DFT results

crystal	system	functional	remark	favoured charge state with the Fermi energy at the 4H-SiC VBM [e]	defect charge state with the Fermi level at the conduction band edge of 4H-SiC [e]
interstitial H near the interface of nitrided SiO2 on 4H-SiC(11-20)	2.3 Å into the amorphous SiO2 from interface 1, bonded to 1 N at charge +1, bonded to 1 Si at charge -1	HISS	one site in one model; shallow levels aren't counted; its depth differs with its charge	1	-1